{"compound": "Si monomer on V(110)", "method": "r2SCAN+rVV10", "remark": "not checked against measurements; the slab's magnetism may be an artefact", "ΔE_ads from the free atom (negative = exothermic) [eV]": -5.214}
{"compound": "bare anatase TiO2(001)", "system": "etch step *TiCl3 + HCl(g) → *TiCl3-Cl + H (on 1 Cl) (HCl splitting its H-Cl bond; once the site has reacted with 3 HCl), 1.28 nm² cell", "method": "ωB97M-V//r2SCAN+rVV10", "remark": "not checked against measurements; a barrierless path may exist; a higher saddle may lie on the way; other bonds change too; the product isn't quite the equation's; the saddle covers only a later part of the step; the saddle covers only part of the step; the surface is metastable, as it has a lower form", "energy barrier for the back reaction [eV]": 0.42}
{"compound": "amorphous In-Ga-Zn oxide (In:Ga:Zn = 3:2:1)", "system": "Ga atom (with a share of the trapped electrons; neighbours O at 1.88, 1.93 and 2.02 Å; nearest metal Zn at 2.65 Å; 1.6 Å from the defect) at an O vacancy (charge 0; the missing O was bonded to 1 In, 1 Ga and 1 Zn; nearest metals Zn at 1.6 Å, Ga at 1.6 Å, In at 2.2 Å, Ga at 3.2 Å and Ga at 3.7 Å)", "method": "r2SCAN", "remark": "such values missed their lab check; a learned potential made the glass", "⁷¹Ga QCC (C_Q) [MHz]": 17.5, "quadrupole asymmetry parameter η": 0.68}
{"compound": "Ta2AlC", "space_group": "#194", "system": "nitrogen diffusing interstitially", "method": "r2SCAN", "remark": "not checked against measurements", "migration barrier for 3D diffusion without ZPE correction [eV]": 6.51, "migration energy for three-dimensional diffusion including zero-point energy [eV]": 6.49}
{"compound": "hexagonal La2O3", "space_group": "#164", "system": "oxygen vacancy adjacent to lanthanum-site aluminum, charge 0, on the O site with 4 La at 2.37 to 2.45 Å, atom: O with 5 La at 2.38 to 2.87 Å, 3.4 Å from the defect", "method": "PBEsol ΔSCF on r2SCAN geometries", "remark": "such values missed their lab check", "oxygen 1s core-electron binding energy minus its value at the same site in the defect-free lattice [eV]": -0.27, "O 1s BE shift referenced to the mean over O sites in the pristine host [eV]": -0.53}
{"compound": "amorphous indium gallium zinc oxide with an atomic ratio of In:Ga:Zn = 1:3:2", "system": "O atom (of a hydroxyl; neighbours Ga at 1.92 Å (which has 5 O), In at 2.18 Å (5 O); H at 0.980 Å; 0.98 Å from the defect) at interstitial H (charge +1; as a hydroxyl; nearest metals Ga at 2.5 Å, In at 2.6 Å, Zn at 2.7 Å, Ga at 2.9 Å and Ga at 3.3 Å), 1 eV broadening, energy scale calibrated to ZnO's measured peak", "method": "r2SCAN with a full core hole", "remark": "such values missed their lab check; a learned potential made the glass", "O K-edge absorption threshold (taken at a cross-section of 0.25 Mb) [eV]": 533.63, "E_centroid (O K-edge XAS, 528–548 eV) [eV]": 539.40, "O K-edge XAS peak position (1st of 3 peaks) [eV]": 536.4, "O K-edge absorption peak energy (2nd of 3 peaks) [eV]": 539.3, "energy of the 3rd of 3 peaks in the O K-edge XAS spectrum [eV]": 543.1}
{"compound": "Si2N2O", "space_group": "Cmc21", "system": "interstitial Mo, in the lowest form on its migration path", "method": "r2SCAN", "remark": "a rival form or path lies close; not checked against measurements", "charge-state +2 relaxation volume, Fermi level pinned to the valence band edge [Å³]": -2.0, "relaxation volume of the defect with charge +2, electron chemical potential at the CBM [Å³]": 19.3}
{"compound": "amorphous In-Ga-Zn oxide (In:Ga:Zn = 2:1:3)", "system": "Zn atom (bonded to 5 O at 1.95 to 2.31 Å), defect-free, quenched sample 6", "method": "r2SCAN with semicore states", "remark": "such values missed their lab check; a learned potential made the glass", "electric quadrupole interaction constant C_Q(⁶⁷Zn) [MHz]": 27.0}
{"compound": "hydroxylated monoclinic HfO2(-111), with 2.3 terminal OH, 2.3 bridging OH and 2.3 H2O per nm²", "system": "C atom (in C2H6Ga; bonded to 3 H and Ga; one of 2 alike) of the adsorbed product of the step O-H* + GaMe3 → O-GaMe2* + CH4, coverage 0.76 per nm²", "method": "HSE06 ΔSCF on r2SCAN+rVV10 geometries", "remark": "its lab check passed, but had no case like this; the product may have lower forms", "EB(C 1s) (adsorbate-free surface E_vac = 0, calibrated to one experimental line) [eV]": 288.67}
{"compound": "CH2OH adsorbed on F-precovered Rh(111) with 11.9 F atoms per nm²", "system": "1.01 nm² cell", "method": "optB88-vdW//rev-vdW-DF2", "remark": "the same calculation in rev-vdW-DF2 missed its lab check on clean surfaces; includes a transfer of charge that depends on the cell, and is probably overstated; it binds differently on the clean surface", "adsorption energy relative to that on the clean surface (positive = destabilized) [eV]": -1.04}
{"compound": "amorphous oxide of Ga and Zn in the atomic ratio 1:1", "system": "O atom (bonded to 1 Ga and 3 Zn; 3.20 Å from the defect) at an O vacancy (charge +2; the missing O was bonded to 2 Ga and 2 Zn; nearest metals Ga at 2.2 Å, Zn at 2.4 Å, Zn at 2.5 Å, Ga at 2.6 Å and Ga at 3.2 Å)", "method": "r2SCAN", "remark": "not checked against measurements; a learned potential made the glass; without the cell's charged background, about 0.2 eV higher per unit of positive charge; with the core hole its sign may differ", "O 1s binding energy shift without final-state effects, relative to the O average in the defect-free film [eV]": 0.04, "O 1s BE shift (initial state only, same atom, defective minus pristine) [eV]": 0.13}
{"compound": "Mo3Si", "space_group": "#223", "system": "molybdenum-site sodium", "method": "RPBE on r2SCAN geometries", "remark": "not checked against measurements", "solution energy of Na relative to bulk Na and bulk Mo [eV]": 3.45}